Simulation summary

Task: estimate the PBE result for the (100) surface of TaZrCu [I4mm] (8.6 Å film) (remark: doubtful: it includes the strain energy of another functional's geometry).
Answer: surface energy per unit area 1.96 J/m²

Task: estimate the PBE result for the (11-20) surface of Hg2STe [R3m] (8.7 Å film).
Answer: surface energy per unit area 0.05 J/m²

Task: estimate the PET-OMat-S (machine-learned potential) result for a (001) slab of orthorhombic PdSn<sub>4</sub> intermetallic [No. 68] (9.8 Å thick layer).
Answer: surface energy per unit area 0.56 J/m²

Task: estimate the PBEsol result for a (111) slab of cubic Cr (elemental chromium) [No. 229] (11.4 Å thick layer).
Answer: surface energy per unit area 3.91 J/m²
Measurements on Cr (Im-3m) find a mean surface energy of 2.3 J/m² (at the melting point).